Simulation summary

Compound	Case	Theory	Highest harmonic wavenumber [cm-1]
[La(C₆H₄O₂)(H₂O)₇]⁺(aq)	capped square antiprismatic, singlet, ligand bound by 2 phenolic O; ligand, in any protonation state: catecholate	B3LYP-D4/C-PCM with no outer waters	3842